DFT results

formula  case  functional  quadrupole coupling eQVzz/h of ²⁷Al [MHz]  net spin on the atom (in its Voronoi cell) [electrons]
wurtzite AlN  defect pair of a Li substitutional on Al and a Ca substitutional on Al, charge -2, spin 1/2, about Cs symmetry, nucleus: Al with 4 N at 1.83 to 1.90 Å, 1.83 Å from the atom with the most spin, mean of 2 alike  DD-PBE0 on HSE06 geometries  -4.36  0.000